Calculated properties

1. C18F12 (space group C2/c): r²SCAN+D3(BJ) mean first-shell distance ⟨R⟩ for the F site 1.330 Å
2. cubic Ga4P3N (space group #221), at the lattice parameters of Ga4As3N: r²SCAN bulk modulus K 64 GPa